First-principles data

Mo, (111) film, about 10 Å thick, with W for the outermost Mo / DFT-PBEsol / electron work function: 4.29 eV